DFT results

[BEEF-vdW on rev-vdW-DF2 geometries] bare monoclinic HfO2(-111), ordered monolayer of the amine C6H7N (R-NH2 → RNH2*, R = phenyl), 2.29 molecules per nm², 1 per cell (remark: this kind of calculation missed its lab check; such changes were mostly too negative): work function shift ΔΦ on coating (vacuum-level step, excluding band bending) = -1.21 eV
[optB88-vdW on rev-vdW-DF2 geometries] bare Mo(110) surface, ordered monolayer of the thiol C11H24S (R-SH → RS* + ½ H2, R = undecyl), packing density 3.58 molecules/nm², 1 per supercell (remark: this kind of calculation missed its lab check; such changes were mostly too negative; noisy by about 0.05 eV): overlayer-induced change in work function ΔW = -1.49 eV
[r²SCAN+rVV10 on rev-vdW-DF2 geometries] pristine (0001) face of the α polymorph of Al2O3, ordered monolayer of the phosphonic acid C18H39O3P (R-PO(OH)2 → RPO3H* + H*, R = octadecyl, H* on a surface anion), packing density 5.11 molecules/nm², 1 per supercell (remark: this kind of calculation missed its lab check; such changes were mostly too negative; protons moved, so the layer isn't quite the equation's product; includes a rearrangement of the surface): work function shift ΔΦ on coating (vacuum-level step, excluding band bending) = -0.04 eV
[r²SCAN+rVV10 on rev-vdW-DF2 geometries] bare Cu(100) surface, ordered monolayer of the thiol C12H10S (R-SH → RS* + ½ H2, R = biphenyl-4-yl), packing density 4.51 molecules/nm², 2 per supercell (remark: this kind of calculation missed its lab check; without the metal adatoms that real thiolates bind; such changes were mostly too negative): overlayer-induced change in work function ΔW = -1.37 eV